At the r²SCAN-L level, RbCdGaBr$_{6}$ (rubidium cadmium gallium bromide) (P312) (in the unit cell of RbCdInBr$_{6}$) shows a calculated smallest direct gap of 2.644 eV.